First-principles data

When Ir4BeAl3 in Im-3m is calculated with PBEsol, the magnetic moment per atom is 0.00 μ_B/atom.
When RbAg3Nb4O12 in Cm is calculated with r2SCAN, the magnetic moment per atom is 0.00 μ_B/atom.
We ran PBE on CoAlV2O8 in Cm and found that its magnetic moment per atom is 0.00 μ_B/atom.
When La2S3 (dilanthanum trisulfide) in Pnma is calculated with r²SCAN+rVV10, the magnetic moment per atom is 0.00 μ_B/atom.